DFT results

DFT-PBEsol gives CrFeCoRu intermetallic (space group Pmm2) (4/4 superlattice) (remark: doubtful) a formation energy of 0.07 eV/atom.
r²SCAN+SOC predicts that V3Mo3Si2 (space group R32) (1 + 1 superlattice) has a density of states within about 0.4 eV of the Fermi level of 0.463 states/eV per atom.
DFT (r2SCAN) predicts that KBaSb (space group P63/mmc) has a bulk modulus of 24 GPa.
DFT (r2SCAN) gives Pb₂CdHgS₃Se (space group R3m) (1/1 superlattice) a volume of 24.2 Å³/atom.
RPA@r²SCAN predicts that ReTe₂ (rhenium telluride) (space group P6₃/mmc) has a formation energy of 0.15 eV/atom.
DFT (r2SCAN) gives Zr6Al2BC (space group R-3m) (2 + 2 superlattice) a volume of 19.0 Å³/atom.
DFT (r2SCAN) gives CuAgAl2O4 (space group R-3m) (1 + 1 superlattice) (remark: doubtful: two programs disagree under PBEsol) a theoretical band gap of 1.34 eV.
MACE-MPA-0 (machine-learned potential) gives ZrHf₂Se (zirconium hafnium selenide) (space group Cmcm) a volume of 20.3 Å³/atom.
PET-OMat-S (machine-learned potential) gives CoNiFe2 (space group Imm2) a formation energy of 0.05 eV/atom.
PBEsol+SOC gives ordered ZrIn₀.₅Ga₀.₅ (space group Cmmm) a density of states within about 0.4 eV of the Fermi level of 0.683 states/eV per atom.
hybrid DFT (HSE06) predicts that HfCu intermetallic (space group P4/nmm) has a formation energy of -0.14 eV/atom.
MVS gives ordered Sr₀.₅Ca₀.₅O (space group R3̄m) (2/2 superlattice) an electron effective mass of 0.54 m_e.
DFT (r2SCAN) gives Ta4MnP (space group P4/mcc) a density of states within about 0.4 eV of the Fermi level of 0.866 states/eV per atom.
SOGGA predicts that ZnCrN₂ (zinc chromium nitride) (space group P6₃mc) has a density of states within about 0.4 eV of the Fermi level of 0.106 states/eV per atom.
HSEsol predicts that a two-dimensional (2D) nanosheet of FeCl₂ (iron chloride) (180°-twisted bilayer, Cl-on-Cl stacking) (remark: doubtful: this k-mesh is coarse for a metal) has a work function of 5.54 eV.
DFT (r2SCAN) predicts that IrCo₂Ni₂ intermetallic (space group P4/m) (1/1 superlattice) has a density of states within about 0.4 eV of the Fermi level of 0.889 states/eV per atom, a spin polarisation near the Fermi level of -51.34 % and a largest spin moment on one atom of 1.964 μB.